Calculated properties

Calculations on fluorinated α-Al2O3(0001), with 15.3 bridging F per nm², after adsorbing 0.7 HF per nm² (1.37 nm² cell) with r2SCAN+rVV10 yield a back bonds broken per computational cell of 0.0.

With r2SCAN+rVV10, we obtain for Si(111):H (one H atop each top-layer Si atom) at an added H coverage of 5.2 per nm² (1.15 nm² cell) (remark: a rebuilt layer, which a real surface needn't reach) a back bonds broken per computational cell of 4.

With r2SCAN+rVV10, we obtain for a rearranged form of amorphous SiO2 with OH, after replacing 4.1 OH per nm² by Cl (1.45 nm² cell) (remark: a rebuilt layer, which a real surface needn't reach; one patch of a glass that a learned potential made) a back bonds broken per computational cell of 1.

Calculations on S adsorbed on clean Ru(0001), coverage 1.3 nm⁻² (0.76 nm² cell) with r2SCAN+rVV10 yield a back bonds broken per computational cell of 0.0.

Calculations on an otherwise bare NiSi(010) slab (Pnma, with b the smallest lattice parameter) carrying 3.5 H adatoms per nm² (1.13 nm² cell) with r2SCAN+rVV10 (remark: the starting surface has a lower form) yield a back bonds broken per computational cell of 0.0.

With r2SCAN+rVV10, we obtain for I adsorbed on clean Cu(111), coverage 6.1 nm⁻² (0.66 nm² cell) a back bonds broken per computational cell of 0.0.

Calculations on Cl adsorbed on clean Pt(111), coverage 15.0 nm⁻² (0.80 nm² cell) with r2SCAN+rVV10 (remark: a rebuilt layer, which a real surface needn't reach; r2SCAN+rVV10's magnetism here may be an artefact) yield a back bonds broken per computational cell of 17.

With r2SCAN+rVV10, we obtain for fluorinated ZnO(101̄0) (wurtzite, rearranged, with F) + 4.5 adsorbed HF per nm² (1.34 nm² cell) (remark: a rebuilt layer, which a real surface needn't reach) a back bonds broken per computational cell of 14.

Calculations on initially clean amorphous InGaZnO₄ with 6.0 O atoms per nm² each replaced by 2 Br (1.16 nm² cell) with r2SCAN+rVV10 (remark: a rebuilt layer, which a real surface needn't reach; one patch of a glass that a learned potential made) yield a back bonds broken per computational cell of 3.

With r2SCAN+rVV10, we obtain for S adsorbed on clean Mo(110), coverage 1.2 nm⁻² (0.84 nm² cell) a back bonds broken per computational cell of 0.0.

With r2SCAN+rVV10, we obtain for initially clean bixbyite In₂O₃(111) with 1.7 O atoms per nm² each replaced by 2 F (1.78 nm² cell) a back bonds broken per computational cell of 0.0.

With r2SCAN+rVV10, we obtain for rearranged, initially bare β-Si₃N₄(0001) with 4.0 N/nm² each replaced by 3 F (1.50 nm² cell) (remark: a rebuilt layer, which a real surface needn't reach) a back bonds broken per computational cell of 3.